Calculated properties

ZnPdRhFe [F$\bar{4}$3m, No. 216] | DFT-r2SCAN | formation energy from the elements: -0.36 eV/atom
TaCo6Si6 [P6/mmm] | PET-OMat-S (machine-learned potential) | formation energy from the elements: -0.50 eV/atom
Ba6Mg5Ag [Cmmm] | AM05 (remark: doubtful: it includes the strain energy of another functional's geometry) | formation energy from the elements: -0.10 eV/atom
ScPdAu4 [C2/m] | DFT-PBEsol | formation energy from the elements: -0.50 eV/atom
Ta$_{4}$Se$_{9}$S$_{3}$ [Pm, No. 6] | PET-OMat-S (machine-learned potential) (remark: doubtful: it includes the strain energy of another functional's geometry) | formation energy from the elements: -0.66 eV/atom
Ge$_{2}$Si$_{7}$C [R3m, No. 160] | SCAN+rVV10 (remark: doubtful: it includes the strain energy of another functional's geometry) | formation energy from the elements: 0.21 eV/atom
TiNa$_{2}$TeO$_{6}$ [R3, No. 146] | DFT-PBEsol | formation energy from the elements: -1.97 eV/atom
Ti3SiO8 [P3m1] | DFT (LDA) (remark: doubtful: it includes the strain energy of another functional's geometry) | formation energy from the elements: -3.21 eV/atom
SnTiPbBaO$_{6}$ [Pmmm, No. 47] | DFT-r2SCAN | formation energy from the elements: -2.52 eV/atom
Nb$_{7}$S$_{12}$ [C2/m, No. 12] | r2SCAN+D3(BJ) | formation energy from the elements: -1.35 eV/atom
Ca2ZrSnP2N2 [P2/m] | DFT-r2SCAN | formation energy from the elements: -0.75 eV/atom
Y4BS3 [Cmmm] | DFT-PBEsol | formation energy from the elements: -1.74 eV/atom
Mo$_{5}$Ti$_{4}$ [Fmmm, No. 69] | DFT (LDA) (remark: doubtful: it includes the strain energy of another functional's geometry) | formation energy from the elements: -0.10 eV/atom
Ir$_{4}$Sr$_{3}$Ba [Pm, No. 6] | DFT-r2SCAN | formation energy from the elements: -0.33 eV/atom
Ti3Ir2CoIn2Al [Amm2] | MACE-MPA-0 (machine-learned potential) | formation energy from the elements: -0.55 eV/atom
FeHfScMg [P4mm, No. 99] | PET-OMat-S (machine-learned potential) | formation energy from the elements: -0.10 eV/atom
Lu4Te2SeS [P2/m] | AM05 (remark: doubtful: it includes the strain energy of another functional's geometry) | formation energy from the elements: -1.45 eV/atom
Fe$_{5}$Sb$_{3}$As [Imm2, No. 44] | PET-OMat-S (machine-learned potential) | formation energy from the elements: 0.01 eV/atom
HfCu$_{2}$P$_{2}$ [P$\bar{3}$m1, No. 164] | DFT-HSE06 (remark: doubtful: it includes the strain energy of another functional's geometry) | formation energy from the elements: -0.72 eV/atom
V$_{2}$Nb$_{2}$Ta$_{3}$N$_{7}$ [P3m1, No. 156] | DFT (LDA) (remark: doubtful: it includes the strain energy of another functional's geometry) | formation energy from the elements: -1.56 eV/atom
Ni$_{8}$CoFeMn$_{10}$ [I4/m, No. 87] | PET-OMat-S (machine-learned potential) | formation energy from the elements: -0.04 eV/atom
TaReSi [P-62m] | MS1 (remark: doubtful: it includes the strain energy of another functional's geometry) | formation energy from the elements: -0.37 eV/atom
SnZrHf$_{2}$S$_{8}$ [C2/m, No. 12], sheet, number of layers: 1 | rVV10 | formation energy from the elements: -1.29 eV/atom
Mg2Sc2Pt3 [R-3m] | r2SCAN+SOC (remark: doubtful: it includes the strain energy of another functional's geometry) | formation energy from the elements: -1.06 eV/atom
Al$_{3}$Cu$_{2}$CoZrScLi [Pm, No. 6] | PET-OMat-S (machine-learned potential) | formation energy from the elements: -0.35 eV/atom
Zr6PtPd [I4/mmm] | DFT-HSE06 (remark: doubtful: it includes the strain energy of another functional's geometry) | formation energy from the elements: -0.49 eV/atom
FeMn$_{3}$ [P6$_{3}$/mmc, No. 194] | MACE-MPA-0 (machine-learned potential) | formation energy from the elements: -0.04 eV/atom
SrBa$_{2}$O$_{3}$ [Immm, No. 71] | DFT-PBEsol | formation energy from the elements: -2.65 eV/atom
NiRu$_{2}$Mo$_{3}$ [P$\bar{6}$m2, No. 187] | DFT (LDA) (remark: doubtful: it includes the strain energy of another functional's geometry) | formation energy from the elements: 0.10 eV/atom
RuO$_{2}$ [C2/m, No. 12] | TM (remark: doubtful: it includes the strain energy of another functional's geometry) | formation energy from the elements: -0.98 eV/atom; vs measured: RuO2 (P42/mnm): formation enthalpy -72.8 kcal/mol (298 K)
Pd6AuSn [P-6m2] | DFT (LDA) (remark: doubtful: it includes the strain energy of another functional's geometry) | formation energy from the elements: -0.24 eV/atom
BeSiP2 [I-42d] | DFT-HSE06 | formation energy from the elements: -0.46 eV/atom